Calculated properties

the Ta-decorated (11-24)[1-100] symmetric tilt grain boundary in hcp Ru (substitutional (Ru replaced), solute loading 3.1 atoms per nm²) was studied in r²SCAN, where its minimum Ta–Ru separation equals 2.76 Å, its Bader-analysis charge state of the tantalum solute (negative = electrons gained) equals 1.37 e and its segregation-induced normal expansion of the grain boundary, relative to the undecorated boundary equals 0.10 Å.